First-principles data

With r2SCAN, we obtain for Ag3SeS (C2/m, no. 12) a states at the Fermi level of 0.33 per eV per atom.
Calculations on C3H10NBr (P21/m, no. 11) with r2SCAN+SOC yield a valence spin splitting of 0.00 meV, a valence spin splitting coefficient α of 0.00 eV Å, a conduction spin splitting of 0.00 meV and a conduction spin splitting coefficient α of 0.00 eV Å.
With r2SCAN, we obtain for Sr2Pd3CuAl4 (P-4m2, no. 115) a volume of 20 Å³ per atom.
Calculations on PtGe2Te2S2 (C2/m, no. 12) with r2SCAN+SOC yield a r2SCAN gap with the coupling of 0.24 eV.
With r2SCAN+rVV10, we obtain for tin selenide (SnSe) (R3m, no. 160) an energy above hull of 40 meV/atom, a cohesive energy of 3.52 eV/atom, a density of 6.07 g/cm³ and a formation energy with spin-orbit coupling of -0.429 eV/atom. Experiment gives SnSe (Pnma) a cohesive energy of 619 kJ/mol (heats of formation) and a formation enthalpy of -88.6 kJ/mol. Experiment gives SnSe (orthorhombic distorted rock salt, Pnma) a density of 6.18 g/cm³ (300 K).
Calculations on Cs2ZrGe3O9 (P63/m, no. 176) with r2SCAN shifted to the HSE06 gap yield a refractive index at long wavelengths of 1.73, an electronic permittivity of 2.99, a refractive index at 589 nm of 1.75, a birefringence at long wavelengths of 0.045, a birefringence at 589 nm of 0.048 and a Abbe number of 49.
With r2SCAN, we obtain for AgScF4 (P21/c) a gap slope with pressure of 14.6 meV/GPa, a calculated gap slope with log volume of -0.54 eV, a calculated least direct gap slope with log volume of -0.77 eV and a hydrostatic bulk modulus of 36.8 GPa.
Calculations on RbAuBr2Cl2 (C2/c) with r2SCAN+rVV10 yield an electron density of states mass of 9.0 m_e, an effective density of conduction states at 300 K of 6.7e+20 per cm³, a distance to the next conduction band of 0.00 eV, a hole mass of 2.0 m_e, a hole density of states mass of 7.1 m_e and an effective density of valence states at 300 K of 4.8e+20 per cm³.
Calculations on Mg3Pd2Zn (P4/mmm) with r2SCAN yield an interband ε2 (0.5 eV) of 62, an interband ε2 (0.75 eV) of 57, an interband ε2 (1 eV) of 32, an interband ε2 (1.25 eV) of 27, an interband ε2 (1.5 eV) of 17 and an interband ε2 (2 eV) of 12.
Calculations on C3H3N7O3 (P-1, no. 2) with r2SCAN+rVV10 yield a mean electron effective mass of 29.00 electron masses.
With r2SCAN shifted to the HSE06 gap+SOC, we obtain for Cs2TlYBr6 (P21/c) an onset of direct absorption at 1 per μm of 4.33 eV, a calculated onset above band gap of 0.08 eV, an onset of direct absorption at 10 per μm of 4.50 eV, a direct absorption at 589 nm of 0.00 per μm and an efficiency of an ideal solar cell 0.5 μm thick by direct absorption of 0.0 %.
Calculations on Sc2NiZn (P4/mmm, no. 123) with r2SCAN yield a permittivity at 633 nm (ε1) of 0.92 and a permittivity at 633 nm (ε2) of 7.7.